## gaseous HfFCl, name: chlorofluorohafnium
binary-encounter-Bethe (BEB) theory on G0W0 levels//ωB97X-D3(BJ) results
remark: not checked against measurements
peak total electron-impact ionization cross section: 9.55 Å²
electron energy at the peak of the ionization cross section: 69 eV

## InP, titanium dopant on an indium site (Ti_{In}), net magnetization 0 μB (q = +1), 1 μB (q = 0)
DD-r2SCAN results
remark: such values missed their lab check
vertical emission energy if radiative (electron capture at charge +1): 0.57 eV
vertical photoionization energy (electron release from charge 0): 0.94 eV
vertical emission energy if radiative (hole capture at charge 0): 0.54 eV
vertical photoionization energy (hole release from charge +1): 0.91 eV

## Rh(111) slab, initially bare, with Br surface coverage of 12.1 atoms per square nanometre, reaction 1/2 Br2(g) → Br(surface), A = 0.75 nm² per surface cell
rev-vdW-DF2//r2SCAN+rVV10 results
remark: r2SCAN+rVV10 missed its lab check; a rebuilt layer, which a real surface needn't reach; r2SCAN+rVV10's magnetism here may be an artefact
mean reaction energy (from zero up to this coverage): -1.22 eV
mean reaction energy (from 8.0 per nm² up to this coverage): -0.43 eV

## amorphous indium gallium zinc oxide with an atomic ratio of In:Ga:Zn = 3:1:1, O atom (neighbours In at 2.04 Å (which has 6 O), In at 2.10 Å (5 O), In at 2.10 Å (6 O); 2.81 Å from the defect) at an O vacancy holding one H (charge +1; as H on metal; the missing O was bonded to 2 In, 1 Ga and 1 Zn; nearest metals Ga at 1.7 Å, In at 2.2 Å, In at 2.3 Å, Zn at 2.7 Å and Ga at 3.2 Å)
LAK on r2SCAN geometries results
remark: such values missed their lab check; a learned potential made the glass; includes a lasting rearrangement of the glass
quadrupole coupling C_Q of ¹⁷O: 4.05 MHz
field-gradient asymmetry η: 0.74